Crystal & Functional & Remark & Static relative permittivity \\
\hline
glassy HfZrAlON (17.9 at.% Hf, 11.4 at.% Zr, 8.7 at.% Al, 42.8 at.% O and 19.2 at.% N) & r²SCAN & a learned potential made the glass & 21.490 \\
amorphous HfO$_{2}$-TiO$_{2}$-La$_{2}$O$_{3}$ (28.9 mol% TiO$_{2}$ and 7 mol% La$_{2}$O$_{3}$, balance HfO$_{2}$) & r²SCAN & a learned potential made the glass & 21.839 \\
amorphous Ta$_{2}$O$_{5}$-Sc$_{2}$O$_{3}$ (29 mol% Sc$_{2}$O$_{3}$, balance Ta$_{2}$O$_{5}$) & r²SCAN & a learned potential made the glass & 17.974 \\
amorphous Hf34Al31Si29La6 oxynitride with 13% N & r²SCAN & a learned potential made the glass & 11.787 \\
amorphous As$_{43}$S$_{27}$Ga$_{21}$Se$_{9}$ & r²SCAN & a learned potential made the glass & 12.158 \\
amorphous Al$_{2}$O$_{3}$-doped SiO$_{2}$ (22.7 mol% Al$_{2}$O$_{3}$) & r²SCAN & a learned potential made the glass & 4.784 \\
amorphous Al52Si48 oxide & r²SCAN & a learned potential made the glass & 5.965 \\
amorphous La$_{0.46}$Hf$_{0.38}$Si$_{0.16}$O$_{1.62}$N$_{0.1}$ & r²SCAN & a learned potential made the glass & 19.254 \\
amorphous Ge$_{36}$Se$_{32}$Te$_{32}$ & r²SCAN & a learned potential made the glass & 15.416 \\
amorphous In$_{2}$O$_{3}$-Al$_{2}$O$_{3}$ (35 mol% Al$_{2}$O$_{3}$, balance In$_{2}$O$_{3}$) & r²SCAN & a learned potential made the glass & 14.246 \\
amorphous Si20Te80 & r2SCAN+rVV10 & a learned potential made the glass & 20.8 \\
amorphous Se$_{57}$As$_{43}$ & r²SCAN & a learned potential made the glass & 12.403 \\
amorphous Si$_{0.75}$N$_{0.25}$ (mass density 2.651 g cm⁻³) & r²SCAN & a learned potential made the glass & 16.231 \\
amorphous Se$_{42}$Te$_{38}$Ge$_{20}$ & r2SCAN+rVV10 & a learned potential made the glass & 21.0 \\
amorphous Zn44In30Ga15Al11 oxide & r²SCAN & a learned potential made the glass & 14.082 \\
amorphous Al$_{2}$O$_{3}$-doped HfO$_{2}$ (9.3 mol% Al$_{2}$O$_{3}$) & r²SCAN & a learned potential made the glass & 17.377 \\
amorphous HfO$_{2}$-Sc$_{2}$O$_{3}$-ZrO$_{2}$ (29.3 mol% ZrO$_{2}$ and 22 mol% Sc$_{2}$O$_{3}$, balance HfO$_{2}$) & r²SCAN & a learned potential made the glass & 23.081 \\
amorphous Nb$_{2}$O$_{5}$-GeO$_{2}$-Ga$_{2}$O$_{3}$ (40 mol% GeO$_{2}$ and 11.2 mol% Ga$_{2}$O$_{3}$, balance Nb$_{2}$O$_{5}$) & r²SCAN & a learned potential made the glass & 15.503 \\
amorphous Al$_{0.73}$Ca$_{0.16}$B$_{0.11}$O$_{1.28}$N$_{0.1}$ & r²SCAN & a learned potential made the glass & 8.120 \\
amorphous TiO$_{2}$-SiO$_{2}$-La$_{2}$O$_{3}$-HfO$_{2}$ (21.5 mol% SiO$_{2}$, 7.5 mol% La$_{2}$O$_{3}$ and 6.5 mol% HfO$_{2}$, balance TiO$_{2}$) & r²SCAN & a learned potential made the glass & 19.946 \\
amorphous Hf$_{0.58}$Zr$_{0.28}$La$_{0.14}$O$_{0.89}$N$_{0.7}$ & r²SCAN & a learned potential made the glass & 25.737 \\
amorphous Hf$_{0.84}$Si$_{0.16}$O$_{1.15}$N$_{0.57}$ & r²SCAN & a learned potential made the glass & 19.042 \\
amorphous Si$_{0.87}$B$_{0.13}$O$_{0.29}$N$_{1.1}$ & r²SCAN & a learned potential made the glass & 7.622 \\
amorphous Hf$_{0.61}$Al$_{0.26}$Zr$_{0.13}$O$_{0.9}$N$_{0.65}$ & r²SCAN & a learned potential made the glass & 21.549 \\
amorphous HfO$_{2}$-Ta$_{2}$O$_{5}$ (25 mol% Ta$_{2}$O$_{5}$, balance HfO$_{2}$) & r²SCAN & a learned potential made the glass & 17.736 \\
amorphous HfO$_{2}$-Al$_{2}$O$_{3}$-SiO$_{2}$ (16.9 mol% SiO$_{2}$ and 13 mol% Al$_{2}$O$_{3}$, balance HfO$_{2}$) & r²SCAN & a learned potential made the glass & 14.689 \\
amorphous Si72Ba28 oxide & r²SCAN & a learned potential made the glass & 7.713 \\
amorphous Si$_{0.91}$Mg$_{0.09}$O$_{0.94}$N$_{0.65}$ & r²SCAN & a learned potential made the glass & 6.932 \\
amorphous Al$_{0.36}$La$_{0.32}$Si$_{0.32}$O$_{0.97}$N$_{0.46}$ & r²SCAN & a learned potential made the glass & 14.438 \\
amorphous Sn$_{0.79}$Si$_{0.21}$O$_{2}$ & r²SCAN & a learned potential made the glass & 12.512 \\
amorphous Si$_{0.92}$Zr$_{0.08}$O$_{0.23}$N$_{1.18}$ & r²SCAN & a learned potential made the glass & 8.748 \\
amorphous Ta55W34Ge11 oxide & r²SCAN & a learned potential made the glass & 11.450 \\